First-principles data

Formula & Space group & Case & Functional & Remark & Result \\
\hline
BaPb$_3$ & R$\bar{3}$m & +1.5% uniaxial strain along [0001] & GGA-PBEsol & - & mean atomic volume 32.9 Å³ per atom \\
Sr$_2$ErPt$_4$Si$_3$ & P$\bar{4}$m2 & on the lattice of Sr2ErPt4Ga3 & MS1 & - & magnetization M 0.30 Bohr magnetons per atom \\
TlInBiH & P3m1 & - & rev-vdW-DF2 & - & C33 22.18 GPa; C44 19.94 GPa; Poisson's ratio (Voigt–Reuss–Hill average) 0.236 \\
BaPbCl$_4$ & P4/mmm & - & PET-MAD-S 1.6 (machine-learned potential) & - & mean atomic volume 30.7 Å³ per atom \\
Y$_3$Sc$_3$RhPbSi & P$\bar{6}$ & -1.2% biaxial strain in the (0001) plane & PET-MAD-S 1.6 (machine-learned potential) & - & strain energy 2.113 meV/atom; mean in-plane stress σ$_∥$ (positive = tensile) -1.182 GPa \\
HfTi$_2$Se$_6$ & C2/m & -1.6% biaxial strain in the (001) plane & HSE & doubtful & theoretical lowest direct bandgap 0.674 eV \\
CeRu2As2 & I4/mmm & -1% biaxial strain in the (001) plane & GGA-PBEsol & - & ε$_{zz}$ (z normal to the (001) plane) 1.111 % \\
Rb2MgCdF6 & Fm-3m & - & PBEsol+D3 & - & Poisson's ratio (Voigt–Reuss–Hill average) 0.288; longitudinal wave velocity of the polycrystalline aggregate 4.919 km/s; transverse sound velocity v$_t$ of the polycrystalline aggregate 2.684 km/s; θ$_D$ from the mean sound velocity 361.9 K \\
B4P3As & P3m1 & +1.2% shear strain between [11-20] and [1-100] & HSE & - & theoretical lowest direct bandgap 3.257 eV \\
TiRhAgSn & F$\bar{4}$3m & - & r²SCAN & - & theoretical band gap 0.00 eV \\
VCo$_3$Ge$_3$Si & R3 & - & HSE & - & DOS near E$_F$ (about ±0.2 eV) 0.336 states/eV per atom \\
Hf$_2$TiNiSi$_4$ & Pmm2 & - & MS-PBEl & - & DOS near E$_F$ (about ±0.2 eV) 0.432 states/eV per atom \\
W$_2$Mo$_2$Se$_3$Te$_5$ & P3m1 & -4.5% biaxial strain in the (0001) plane & rev-vdW-DF2 & - & mean in-plane stress σ$_∥$ (positive = tensile) -9.457 GPa \\
Al$_8$C$_2$S$_7$O & Cm & +1.5% biaxial strain in the (010) plane, other dimensions held & r²SCAN & doubtful & harmonic mean of the directional hole effective masses 1.173 m_0 \\
CaSc$_2$Ni & P4/mmm & - & MACE-MPA-0 (machine-learned potential) & - & incompressibility 49 GPa \\
RbAgSiCl$_6$ & P312 & at 1 GPa & SevenNet-l3i5 (machine-learned potential) & - & mean atomic volume 28.5 Å³ per atom \\